First-principles data

Q: What does r2SCAN+rVV10 give for the reaction Ru(tmm)(CO)3 → C7H5O3Ru* + H* (by C-H scission; Ru(tmm)(CO)3 = tricarbonyl(trimethylenemethane)ruthenium) at a full inhibitor layer of imidazole (bound by imidazole → C3H3N2* + ½ H2; 4.4 per nm²), less one molecule per cell, on bare Ru(0001) slab (1.57 nm² of surface per supercell) (remark: not checked against measurements; the top may be a constrained point on the way into the layer)?
A: The ΔE‡ relative to the separated reactants is -0.14 eV, the ΔE‡ (from the adsorbed state) is 0.68 eV and the change in transition-state energy due to the inhibitor (inhibited − uninhibited, most favorable site on each) is 3.49 eV.